Crystal  Symmetry  Case  Functional  Remark  Result
Pb<sub>3</sub>SnTi<sub>2</sub>O<sub>9</sub>  P4mm  -  PBEsol+U  -  hole conductivity effective mass (directional harmonic mean) 0.703 mₑ
ordered In<sub>0.25</sub>Ga<sub>0.25</sub>Al<sub>0.5</sub>N  Pm  -  BLYP  -  hole conductivity effective mass (directional harmonic mean) 0.522 mₑ
Al2SeS  Pmn21  -  LDA  -  hole conductivity effective mass (directional harmonic mean) 0.994 mₑ
Li<sub>2</sub>BeSiO<sub>4</sub>  C222<sub>1</sub>  -1% biaxial strain parallel to (001)  PBEsol  -  hole conductivity effective mass (directional harmonic mean) 2.101 mₑ; E<sub>strained</sub> − E<sub>unstrained</sub> 1.109 meV/atom; mean biaxial stress (tension positive) -1.620 GPa
BaPbN2C2S2Cl2  Pm  -1.6% uniaxial strain along [010]  LDA  doubtful  hole conductivity effective mass (directional harmonic mean) 0.947 mₑ
BaSrF2Cl2  Imma  +0.5% uniaxial strain along [010]  PBE+D3(BJ)  -  hole conductivity effective mass (directional harmonic mean) 1.440 mₑ; E<sub>strained</sub> − E<sub>unstrained</sub> 0.096 meV/atom; σ (uniaxial, tension positive) 0.277 GPa
CuGaCl2Br2  Cm  -  LDA  doubtful  hole conductivity effective mass (directional harmonic mean) 1.920 mₑ
Ga2AlN3  P63mc  -  PBEsol  -  hole conductivity effective mass (directional harmonic mean) 0.569 mₑ
ordered ScTa<sub>0.5</sub>Nb<sub>0.5</sub>O<sub>4</sub>  P2  -  LAK  doubtful  hole conductivity effective mass (directional harmonic mean) 2.578 mₑ
ordered Hf<sub>0.25</sub>Zr<sub>0.75</sub>O<sub>2</sub>  C222  -  r²SCAN  doubtful  hole conductivity effective mass (directional harmonic mean) 1.194 mₑ
Ge3TiO8  C2/m  on the lattice of Ge3SiO8  PBE  -  hole conductivity effective mass (directional harmonic mean) 1.428 mₑ
Pb<sub>6</sub>MgSe<sub>7</sub>  R-3m  -  BLYP  -  hole conductivity effective mass (directional harmonic mean) 0.132 mₑ
vacancy-ordered double perovskite Cs<sub>2</sub>SnCl<sub>6</sub>  -  (001)-plane biaxial strain: +2.4%, cell clamped out of plane  GLLB-SC  doubtful  hole conductivity effective mass (directional harmonic mean) 2.575 mₑ
Sc<sub>2</sub>BN<sub>3</sub>  P-3m1  -  r²SCAN  -  hole conductivity effective mass (directional harmonic mean) 0.452 mₑ
ordered Hf<sub>0.25</sub>Zr<sub>0.75</sub>S<sub>2</sub>  I-42m  pressure: 0.5 GPa  PBEsol  -  hole conductivity effective mass (directional harmonic mean) 0.400 mₑ
ScTaO<sub>4</sub>  P-4m2  pressure: 5 GPa  LAK  -  hole conductivity effective mass (directional harmonic mean) 1.157 mₑ
Al<sub>3</sub>As<sub>2</sub>Sb  C222  -  PBE  -  hole conductivity effective mass (directional harmonic mean) 0.208 mₑ; E − E(I-4m2 ordering) -0.560 meV/atom
BaSnHfTiO6  F-43m  -  r²SCAN  -  hole conductivity effective mass (directional harmonic mean) 0.853 mₑ
Sc<sub>3</sub>Al<sub>2</sub>InN<sub>6</sub>  P1  P1 ordering  r²SCAN  -  hole conductivity effective mass (directional harmonic mean) 0.627 mₑ; E − E(Cm ordering) -3.934 meV/atom
SnO<sub>2</sub>  P3<sub>2</sub>21  -  revPBE  doubtful  hole conductivity effective mass (directional harmonic mean) 4.132 mₑ
AuAlS2  P-3m1  -  r²SCAN  doubtful  hole conductivity effective mass (directional harmonic mean) 0.630 mₑ
ordered SrZr<sub>0.5</sub>Hf<sub>0.5</sub>O<sub>3</sub>  P4/mmm  pressure: 4 GPa  revPBE  doubtful  hole conductivity effective mass (directional harmonic mean) 1.244 mₑ
La<sub>3</sub>ScAl<sub>2</sub>O<sub>9</sub>  P4/mmm  -  PBE  -  hole conductivity effective mass (directional harmonic mean) 0.776 mₑ
Cd<sub>7</sub>S<sub>5</sub>Se<sub>2</sub>  R3m  ε_[1-100] = +1%, uniaxial  PBEsol  -  hole conductivity effective mass (directional harmonic mean) 0.279 mₑ; E<sub>strained</sub> − E<sub>unstrained</sub> 0.327 meV/atom; σ (uniaxial, tension positive) 0.488 GPa
ordered MoS<sub>0.5</sub>Se<sub>1.5</sub>  P3m1  ε_[0001] = +3.6%, uniaxial  GFN1-xTB (tight binding)  doubtful: it relaxed to a cell whose proportions differ from the given one's by over 8%  hole conductivity effective mass (directional harmonic mean) 1.715 mₑ; E<sub>strained</sub> − E<sub>unstrained</sub> 4.680 meV/atom; σ (uniaxial, tension positive) 1.874 GPa
Sr<sub>2</sub>AlBiO<sub>6</sub>  Fm-3m  -  r²SCAN  doubtful  hole conductivity effective mass (directional harmonic mean) 0.979 mₑ
ordered Hf<sub>0.25</sub>Ti<sub>0.75</sub>O<sub>2</sub>  Cm  (001)-plane biaxial strain: -3.6%, cell clamped out of plane  GFN1-xTB (tight binding)  doubtful  hole conductivity effective mass (directional harmonic mean) 3.377 mₑ
Li<sub>2</sub>Cu<sub>2</sub>NCl  Immm  +0.5% biaxial strain parallel to (010)  PBEsol  doubtful  hole conductivity effective mass (directional harmonic mean) 1.491 mₑ
Cs<sub>2</sub>SnCl<sub>3</sub>I<sub>3</sub>  R3m  -  PBEsol  -  hole conductivity effective mass (directional harmonic mean) 0.586 mₑ
HfSi7C8  P3m1  -  GFN1-xTB (tight binding)  -  hole conductivity effective mass (directional harmonic mean) 1.431 mₑ; C<sub>11</sub> 355.8 GPa; C<sub>12</sub> 112.5 GPa; C<sub>13</sub> 81.06 GPa; C<sub>33</sub> 380.8 GPa
CdBi4Te7  P-3m1  -  revPBE  -  hole conductivity effective mass (directional harmonic mean) 0.174 mₑ
ordered W<sub>0.25</sub>Mo<sub>0.75</sub>S<sub>0.75</sub>Se<sub>1.25</sub>  P3m1  sheared by +3% between the [0001] and [1-100] axes  PBE+D3(BJ)  doubtful: the gap is so narrow that the bands may be inverted  hole conductivity effective mass (directional harmonic mean) 1.139 mₑ